[r2SCAN] Ba2CrOsO6 (Fm-3m): ΔEf = -2.4 eV atom⁻¹